First-principles data

- Sc6SnGeS4 (C2/m): HISS density of states within about 0.4 eV of the Fermi energy 0.373 states/eV per atom